DFT results

| Formula | Symmetry | System | Functional | Remark | Result |
|---|---|---|---|---|---|
| a-In–Ga–Zn–O with cation ratio In:Ga:Zn = 1:3:6 | - | O atom (bonded to 1 Ga and 2 Zn; 3.08 Å from the defect) at an O vacancy (charge 0; the missing O was bonded to 1 Ga and 3 Zn; nearest metals Zn at 1.4 Å, Zn at 1.6 Å, Zn at 2.0 Å, Ga at 2.5 Å and Zn at 2.9 Å) | r²SCAN | such values missed their lab check; a learned potential made the glass | C_Q(¹⁷O) 5.61 MHz; quadrupolar asymmetry parameter η_Q 0.20 |
| amorphous InGaZnO4 with a low mass density of 5.53 g cm⁻³ | - | In atom (bonded to 4 O and 1 H; to 4 O without the defect; 1.98 Å from the defect) at interstitial H (charge -1; as H on metal; nearest metals Zn at 1.6 Å, In at 2.0 Å, Zn at 3.2 Å, Zn at 3.3 Å and In at 3.7 Å) | HSE06 on r2SCAN geometries | such values missed their lab check, which had only other elements; a learned potential made the glass; usually not the lowest form at this charge | C_Q(¹¹⁵In) 215 MHz |
| NH2⁻ + MoO2(NH2) fragmentation channel in DEA to gaseous MoO2(NH2)2 | - | - | ωB97M-V//ωB97X-D3(BJ) | not checked against measurements | thermochemical reaction threshold ΔE(0 K) 3.05 eV |
| polar orthorhombic (Pca21) Hf0.5Zr0.5O2 with La on 6.25% of the cation sites and P on 6.25% of the cation sites | - | stress-free, one quasi-random Hf14Zr14La2P2O64 cell | r²SCAN | not checked against measurements; the polar phase is strongly distorted; a more distorted form of the stress-free polar phase is lower | calculated energy gap (counting any defect levels) 4.18 eV |
| hydroxylated alpha-phase Al2O3 (0001) with 15.3 × 10¹⁴ bridging OH groups per cm² | - | Mg atom (in C5H5Mg; bonded to 5 C, and to 3 O of the surface) of the adsorbed product of the step O-H* + MgCp2 → O-Mg(C5H5)* + CpH, θ = 0.73 nm⁻² | r2SCAN+rVV10 | the product may have lower forms | smallest bond length d(Mg–C) 2.43 Å; Mg-C bond length (max) 2.45 Å; shortest Mg–O bond length to the surface 1.88 Å; d_max(Mg–O) to the surface 2.03 Å; vertical offset Δz from the highest non-H atom of the pre-adsorption surface 1.0 Å |
| Si(nPr)(OMe)3 adsorbed on bare TiN(100) | - | undissociated, 0.56 molecules/nm² | r2SCAN+rVV10 | - | net Bader charge of the adsorbate -0.01 e; ΔΦ -0.32 eV |
| Ta3N5 | Cmcm | C on N's site, on the 4c site with 4 Ta neighbours at a mean 2.14 Å, with chemical potentials relative to the elements of 0 eV for C and -1.02 eV for N | r2SCAN with HSE06 band edges | a lower state may be missing; not checked against measurements | defect formation energy at the valence band maximum (q = -1) 3.19 eV |
| reaction HCOOH* + Cl* → HCOO* + HCl* on the Co(0001) surface | - | - | harmonic transition-state theory on optB88-vdW//rev-vdW-DF2 | the same calculation in rev-vdW-DF2 missed its lab check on barriers | base-10 logarithm of the per-site forward rate constant in s⁻¹ at 200 °C and unit coverages 5.5; base-10 logarithm of the per-site forward rate constant in s⁻¹ at 300 °C and unit coverages 7.2; base-10 logarithm of the per-site forward rate constant in s⁻¹ at 400 °C and unit coverages 8.3; log₁₀(k_−1/s⁻¹), reverse step, per site with θ = 1 for each reacting adsorbate, T = 300 °C 13.1 |